Computed values

r²SCAN+rVV10 predicts that trigonal Pt1 S6 Sn2 in P$\bar{3}$m1, no. 164 has a calculated smallest direct gap of 1.833 eV.